DFT results

tetragonal ZrSi2N4 (space group I-42d, no. 122) / PBE / volume: 10.7 Å³ per atom